DFT results

With PBEsol, we obtain for BaHfAsPO$_8$ (Cm) (biaxially strained by +0.8% in the (100) plane) an elastic strain energy of 0.754 meV per atom and a direction-averaged in-plane stress σ$_{ip}$ (positive for tension) of 1.215 GPa.

Calculations on Li$_4$Ba$_2$SrCaP$_4$ (C2/m) (uniaxially strained by -1.5% along [100]) with HSE06 yield an a-axis length of 17.67 angstrom, a b lattice parameter of 4.433 angstrom, a cell length c of 7.662 angstrom, a D$_{calc}$ of 3.386 g/cm^3, an avg. NN distance r$_{NN}$ of 2.751 angstrom and a minimum distance from Li to its nearest neighbors of 2.510 angstrom.

With LDA, we obtain for Ca$_3$FeRuSe$_8$ (R3m) a density of states N(E) averaged over approximately E$_F$ ± 0.4 eV of 0.597 states/eV per atom, a spin polarisation near the Fermi level of -3.22 % and a maximum atom-resolved spin moment of 2.844 Bohr magnetons.

Calculations on Ta4C3P (R-3m) (on the lattice of Zr4C3P) with r2SCAN+SOC yield a density of states N(E) averaged over approximately E$_F$ ± 0.2 eV of 0.412 states/eV per atom.

With PBEsol, we obtain for Ba$_3$ScFe$_2$O$_9$ (P$\bar{3}$m1) a theoretical band gap of 0.0 eV.

With HSE06, we obtain for MgLa$_2$PbO$_6$ (R$\bar{3}$) a theoretical band gap of 4.3 eV.

With r²SCAN, we obtain for AgFeBr$_2$I$_2$ (C2) (remark: doubtful) a reciprocal of the direction-averaged inverse hole effective mass of 1.205 m₀.

Calculations on Cs2AuBi (Cmcm) with HSE06 yield an a-axis length of 11.95 angstrom, a b lattice parameter of 8.109 angstrom, a cell length c of 7.493 angstrom, a D$_{calc}$ of 6.148 g/cm^3 and an avg. NN distance r$_{NN}$ of 3.238 angstrom.

Calculations on D022 TaAl3 (I4/mmm) with PBEsol yield a lowest q = 0 optical phonon frequency ν$_{opt}$ (minus sign if imaginary) of 162.8 cm-1.

With HSE06, we obtain for Al$_2$Se$_3$S$_2$ (Cm) (uniaxially strained by -1% along [010]) an atomic volume of 24 Å³/atom.

With r²SCAN, we obtain for CoCu$_2$Pt$_2$Pd$_4$ (Imm2) a density of states N(E) averaged over approximately E$_F$ ± 0.2 eV of 0.704 states/eV per atom, a spin polarisation near the Fermi level of -27.00 % and a maximum atom-resolved spin moment of 2.211 Bohr magnetons.

With PBEsol+D3, we obtain for C$_6$H$_6$O$_4$ (P2$_1$) (under an applied pressure of 2 GPa) a theoretical minimum direct band gap of 3.131 eV.

Calculations on HfSnS2Se2 (Cm) with rVV10 yield an enthalpy of formation of -0.9 eV per atom.

Calculations on CdSn3Se4 (R-3m) with SOGGA yield a theoretical band gap of 0.0 eV.

With PET-OMat-S (machine-learned potential), we obtain for RuCo4NiTi2 (R-3m) an atomic volume of 12 Å³/atom.

With DD-r2SCANH, we obtain for CsLiZrF6 (P312) a theoretical band gap of 12.7 eV.